Computed values

With r2SCAN+rVV10, we obtain for the reaction C (second layer) + Si (top layer) → C (top layer) + Si (second layer) (direct exchange between the top two layers; the two bonded atoms swap places directly, with no adatom or vacancy to help) on Cl-covered Si(001)-2×1, strained by −3.0% in its plane (2.22 nm² cell) (remark: not checked against measurements) an E_act of 3.70 eV and a reverse barrier from an intermediate of 2.33 eV.

Calculations on gaseous Zn(OH)2 (name: dihydroxozinc) with ωB97M-V//ωB97X-D3(BJ) (remark: not checked against measurements) yield a vertical ionization energy of 11.23 eV, an adiabatic ionisation energy of 10.88 eV, an adiabatic EA of 0.20 eV and a VDE (anion) of 1.37 eV.

With DFT-PBEsol, we obtain for Nb3B4 (Immm, no. 71) (r2SCAN-optimized geometry with lattice parameters a < b < c) a ρ₀λ product along a (constant mean free path approximation) of 8.68 ×10⁻¹⁶ Ω m², a b-axis ρ₀λ figure of merit in the constant-mean-free-path approximation of 10.7 ×10⁻¹⁶ Ω m², a ρ₀λ product along c (constant mean free path approximation) of 12.3 ×10⁻¹⁶ Ω m² and a ρ×λ figure of merit (constant mean free path, from the isotropic average of the conductivity tensor) of 10.3 ×10⁻¹⁶ Ω m².

With transition-state theory on CCSD(T)//ωB97M-V, we obtain for the gas-phase reaction Se(NEt2)2 + NH3 → Se(NH2)(NEt2) + HNEt2 (remark: not checked against measurements; the barrier from the reactants' complex may be much higher) a log10 of the pseudo-first-order rate constant in s⁻¹ at 100 Pa of co-reactant and 200 °C of -13.4, a log10 of the pseudo-first-order rate constant in s⁻¹ at 100 Pa of co-reactant and 300 °C of -10.8 and a log10 of the pseudo-first-order rate constant in s⁻¹ at 100 Pa of co-reactant and 400 °C of -8.9.

Calculations on the gas-phase silylation Pt(MeCp)(CH3)3 + SiH4 → Pt(MeCp)(SiH3)(CH3)2 + CH4 with ωB97M-V on a saddle from the learned potential OrbMol-v2 (remark: not checked against measurements; DFT didn't confirm this saddle) yield an electronic energy change from the separated reactants to the transition structure on the singlet potential energy surface of 137.5 kJ/mol.

With DFT-r2SCAN, we obtain for a Hg-for-Ga substitution (Hg_Ga) in β-gallia (C2/m, no. 12) (Ga site with 6 O ligands, mean bond length 2.00 Å, net spin moment 1 μB when the charge is 0 and 0 μB when it is -1) a ΔQ in the one-dimensional configuration coordinate diagram (0/-1) of 2.93 amu^½ Å and a peak atomic displacement for the 0/-1 charge-state pair of 0.16 Å.

Calculations on CH3NH* ⟶ CH3N* + H* at the Si-terminated (011) facet of IrSi (lattice constants b < a < c) with RPBE//rev-vdW-DF2 yield a barrier height from the adsorbed reactant to the transition state of 1.72 eV.

With DFT-r2SCAN, we obtain for the N-on-O substitution in a metal-insulator-metal stack (monoclinic HfO2(010), Mo(110) electrodes, 5.6 added O/nm²) (interface #1, 9.9 Å from the electrode's outermost atomic layer, in the monoclinic phase of HfO2, CN = 3 (Hf), 9.4×10¹³/cm²) (remark: one site in one model; not checked against measurements) a defect formation energy at the electrode Fermi level, referenced to N2 and O2 molecules of 3.69 eV.

Calculations on a fully strained (unrelaxed in-plane) epitaxial Ni layer on Pt(110) with DFT-PBEsol (remark: the same calculation in r2SCAN+rVV10 missed its lab check on wetting) yield a ΔEf (ML 1) per atom vs. unstrained bulk metal, negative for wetting of -0.13 eV, a ΔE per atom for adding monolayer 2 from unstrained bulk metal of 0.66 eV, a surface energy change Δγ at 1 ML, with the film metal referenced to its bulk of -0.20 J m-2, an adsorption energy per atom of the first monolayer, free-atom reference (positive = exothermic) of 5.59 eV and an energy per film atom to move the first monolayer from on top of the substrate to just below its top layer of 0.25 eV.

Calculations on N_O in amorphous In-Ga-Zn-O (In:Ga:Zn = 1:4:1) (O site originally coordinated by Ga (1.91 Å), Zn (1.92 Å) and In (2.44 Å)) with HISS (remark: a learned potential made the glass; not checked against measurements, and a related check on crystals missed; a single hole may be bound too weakly; one site in one model) yield a (0/+) charge transition level below the CBM of 1.50 eV, a (-/0) charge transition level below the CBM of 1.38 eV, a (0/+) charge transition level above the VBM of 2.57 eV and a (-/0) charge transition level above the VBM of 2.69 eV.

With harmonic transition-state theory on r2SCAN+rVV10//rev-vdW-DF2, we obtain for the reaction Ni(tmeda)Cl2* → Ni(CH3N(CH2)CH2CH2N(CH3)CH3)Cl2* + H* on Ni/Si-terminated NiSi(111) precovered with 2.6 Si per nm² (1.54 nm² cell, tmeda: tetramethylethylenediamine) (remark: the same calculation in rev-vdW-DF2 missed its lab check on clean surfaces' barriers; an adsorbed state may be short-lived; may be too fast, as any rise to the separated fragments isn't counted; may be bound too weakly, as this method favours another spin) a log10 of the forward rate constant in s⁻¹ at 200 °C of -8.3, a log10 of the forward rate constant in s⁻¹ at 300 °C of -4.4 and a log10 of the forward rate constant in s⁻¹ at 400 °C of -1.7.

With scalar-relativistic r2SCAN, we obtain for an isolated pair of neutral K and W atoms (lowest electronic state found) a HOMO eigenvalue at an interatomic distance of 1.3 Å of -3.67 eV, a HOMO eigenvalue at an interatomic distance of 1.4 Å of -3.15 eV, a HOMO eigenvalue at an interatomic distance of 1.5 Å of -2.78 eV, a HOMO eigenvalue at an interatomic distance of 1.6 Å of -2.86 eV, a HOMO eigenvalue at an interatomic distance of 1.8 Å of -3.20 eV and a HOMO eigenvalue at an interatomic distance of 2 Å of -3.57 eV.

With r2SCAN+rVV10, we obtain for the reaction OH* + iPrOH → OiPr* + H2O (iPrOH = isopropanol) on amorphous HfO2 with 6.7 OH/nm² (1.19 nm² of surface per supercell) (remark: this method missed its lab check on barriers; one patch of a glass that a learned potential made) an activation energy from the adsorbed state of 0.56 eV and a ΔE‡ relative to the separated reactants of -0.69 eV.

Calculations on scission of SiH3CH3* into SiH2CH3* and H* on the (100) face of the δ phase of Ni2Si terminated by Ni (axes b < a < c) with RPBE//rev-vdW-DF2 (remark: not checked against measurements) yield a reaction energy for separately adsorbed reactants and products of -0.39 eV.

With transition-state theory on r2SCAN+rVV10, we obtain for Mo adatom at a close-packed Cu(100) step (remark: this method missed its lab check on barriers; the adatom is metastable, as it's lower once it enters or rearranges the surface; the prefactor is assumed, and may be tenfold off) a single-path rate of adatom descent at the step via atomic exchange at 25 °C of 3800 s⁻¹, a single-path rate of adatom descent at the step via atomic exchange at 100 °C of 230000 s⁻¹, a single-path rate of adatom descent at the step via atomic exchange at 250 °C of 2.4e+07 s⁻¹ and a single-path rate of adatom descent at the step via atomic exchange at 400 °C of 3.2e+08 s⁻¹.

Calculations on the reaction RuF4* → RuF3* + F* on Al-terminated RuAl(100) with harmonic transition-state theory on optB88-vdW//rev-vdW-DF2 (remark: the same calculation in rev-vdW-DF2 missed its lab check on barriers; further bonds break past the saddle) yield a log10 of the forward rate constant in s⁻¹ at 200 °C of 7.3, a log10 of the forward rate constant in s⁻¹ at 300 °C of 8.4, a log10 of the forward rate constant in s⁻¹ at 400 °C of 9.2 and a 300 °C reverse rate constant per site at unit coverages, log10(k/s⁻¹) of 8.9.